Simulation summary

According to DFT-HSE06, an O vacancy near the interface of amorphous HfO2 on amorphous InGaZn4O7 (5.4 Å into the amorphous HfO2 from interface 1) (remark: one site in one model; one charge is only metastable; this method missed its lab check) has a Fermi level above the amorphous InGaZn$_4$O$_7$ VBM at which charge states +1 and 0 have equal formation energy of 3.52 eV.